Hf2GaBi3 (space group P-4m2), neutral Bi-site vacancy (5-fold site), 24-atom cell by GGA-PBEsol => density of states within about 0.4 eV of the Fermi level 0.502 states/eV per atom